With r²SCAN, we obtain for V3CoRh2 (space group #65) a nearest neighbours (V–Co) of 2.51 Å and a nearest neighbours (V–Rh) of 2.58 Å.